1. MFM capacitor at V = 0 (film: Pca21 HfO2 (001), both electrodes: Mo (110)), 8 cation planes thick, bcc Mo strained to fit the film, abrupt single-domain model, polarization counted from cubic fluorite, with 1/2 O added for each outermost cation at its top interface, polarized toward the top interface: r2SCAN+rVV10 (remark: not checked against measurements) ΔΦBn (top interface, vs. stoichiometric interface) -0.71 eV
2. MFM capacitor at V = 0 (film: Pca21 Hf0.5Zr0.5O2 (001), both electrodes: W (110)), 8 cation planes thick, ordered alloy, bcc W strained to fit the film, abrupt single-domain model, polarization counted from cubic fluorite, with Ti in place of all the outermost cations at its top interface, polarized away from the top interface: TASK on r2SCAN+rVV10 geometries (remark: not checked against measurements) ΔΦBn (top interface, vs. stoichiometric interface) 0.30 eV
3. a shorted capacitor of polar (Pca21) Hf0.5Zr0.5O2 (111) between Ir(111) electrodes, 6 cation planes thick, ordered alloy, fcc Ir strained to fit the film, abrupt single-domain model, polarization counted from cubic fluorite, with 1 O added for each outermost cation at its top interface, polarized away from the top interface: PBEsol on r2SCAN+rVV10 geometries (remark: not checked against measurements) ΔΦBn (top interface, vs. stoichiometric interface) 0.97 eV
4. wurtzite Al0.67Sc0.33N(0001) film sandwiched between two Pt(111) electrodes under short-circuit boundary conditions, 8 cation planes thick, ordered alloy (minority cations in zigzag chains), epitaxially strained fcc Pt, ideally abrupt interfaces, single polar domain, Hf replacing 100% of the film's outermost cations at the top interface, P down, away from the top interface: RPBE on r2SCAN+rVV10 geometries (remark: not checked against measurements) ΔΦBn (top interface, vs. stoichiometric interface) 0.59 eV
5. short-circuited TiN(111)/Hf0.5Zr0.5O2(001)/TiN(111) capacitor with a polar Pca2_1 film and Ti-terminated electrodes, 8 cation planes thick, ordered alloy, rock-salt TiN strained to fit the film, single domain, polarization counted from cubic fluorite, with Sn in place of all the outermost cations at its top interface, polarized away from the top interface: PBEsol on r2SCAN+rVV10 geometries (remark: not checked against measurements; an interface reacted; the film became distorted at an interface; the reference film became distorted at an interface) ΔΦBn (top interface, vs. stoichiometric interface) 1.56 eV